Simulation summary

Formula & Space group & Case & Theory & Remark & Result \\
\hline
hexagonal RbSnBi & P6$_3$mc & $\mathrm{Ga_{Sn}}$ center, 1/8 substitution & r2SCAN+rVV10 & doubtful: the moment doesn't fit the electron count, so bands are partly filled on this k-mesh & calculated gap between the highest occupied and lowest unoccupied levels 0.000 eV \\
tetragonal Ru$_6$CoAg & P4/mmm & - & DFT (PBEsol) & - & density of states N(E) averaged over approximately E$_F$ ± 0.4 eV 1.280 states/eV per atom \\
L12 Cu$_3$Zn & - & - & HSE06 hybrid DFT & - & calculated bandgap energy 0.00 eV \\
CaF2-type nickel disilicide & - & $\mathrm{Zr_{Ni}}$ center, 1/8 substitution & r2SCAN meta-GGA & - & density of states N(E) averaged over approximately E$_F$ ± 0.4 eV 0.354 states/eV per atom \\
Mn2B & Fddd & (010) surface, 7.1 Å film & r2SCAN+rVV10 & doubtful: the cells may be in different spin or electronic states, so their differences needn't come from the stated change & density of states N(E) averaged over approximately E$_F$ ± 0.2 eV 0.921 states/eV per atom \\
InGa6As7 & R3m & neutral Ga vacancy (site 4 of 6), 42-atom cell & TASK & doubtful: the moment doesn't fit the electron count, so bands are partly filled on this k-mesh & net spin magnetic moment per cell 1.482 μ_B; largest local spin magnetic moment μ$_{spin}$ 0.167 μ_B \\
IrPTe & Pmn21 & - & r2SCAN+rVV10 & doubtful: it includes the strain energy of another functional's geometry & enthalpy of formation -0.55 eV atom⁻¹ \\
orthorhombic CaNiIn$_4$(110) & Cmcm & d$_{slab}$ = 12.7 Å & r2SCAN+rVV10 & - & workfunction 3.82 eV \\
orthorhombic Cs$_4$AuBr$_3$ & Cmmm & $\mathrm{V_{Au}}^{0}$ center, supercell of 32 atoms & r2SCAN meta-GGA & - & net spin magnetic moment per cell 1 μ_B; largest local spin magnetic moment μ$_{spin}$ 0.022 μ_B \\
cubic TaMoNiAl(110) & F$\bar{4}$3m & d$_{slab}$ = 4.3 Å & DFT-LDA & doubtful: it includes the strain energy of another functional's geometry & surface energy σ 2.43 J m⁻² \\
Heusler NbRu$_2$Al & - & - & N12 & - & density of states N(E) averaged over approximately E$_F$ ± 0.4 eV 0.127 states/eV per atom \\
monoclinic Hg$_2$Mg$_3$STe$_4$ & Cm & - & r2SCANh & - & calculated bandgap energy 0.46 eV \\